Simulation summary

Calculations on the band of the symmetric Si-O stretch of OH bonded to Si (2 modes per cell) at the reacting site before the step O-H* + HfCl4 → O-HfCl3* + HCl on α-quartz SiO2(0001) with 9.7 geminal silanols per nm² (1.4 nm² cell) with r2SCAN+rVV10 (remark: such values missed their lab check in r2SCAN+rVV10; less sure, as it couples to atoms that were held) yield a harmonic vibrational frequency (intensity-weighted average) of 885 cm⁻¹ and a harmonic frequency with H replaced by D of 882 cm⁻¹.

With HSE06 at r2SCAN's lattice, we obtain for the N-N pair (N_{O}–N_{O}) in monoclinic zirconium(IV) oxide in #14 (charge +2, at a 3-fold site of O, C1 symmetry, local vibrational mode: the only one, mainly a stretch of N-N) (remark: its lab check passed, but had no case like this; the ground state's spin is unsure) a ν_harm of 1525 cm⁻¹.

Calculations on the band of the bend of SiH bonded to two Cl and Ge (the lower in wavenumber of 2 such; one mode per cell) at the reacting site after the step SiHCl3(g) → SiHCl2* + Cl* (at two bonded surface atoms (bare Ge and bare Ge)) on otherwise H-passivated (110) surface of Si (cell area 1.3 nm²) with r2SCAN+rVV10 (remark: the product may have lower forms) yield a ν̃_harm of 747 cm⁻¹ and a harmonic frequency with H replaced by D of 560 cm⁻¹.

Calculations on the band of the O-H stretch of OH bonded to Ga and In (one mode per cell) at the reacting site before the step O-H* + O-HfCl3* → (O)2HfCl2* + HCl (earlier: HfCl4 binds at O-H and loses Cl as HCl) on amorphous InGaZnO4 surface model (OH coverage = 6.9 nm⁻²) (cell area 1.2 nm²) with r2SCAN+rVV10 (remark: such values missed their lab check in r2SCAN+rVV10; one small patch, and a learned potential made the glass) yield a ν̃_harm of 3784 cm⁻¹, an anharmonic vibrational frequency in the Morse approximation of 3599 cm⁻¹ and a harmonic frequency with H replaced by D of 2755 cm⁻¹.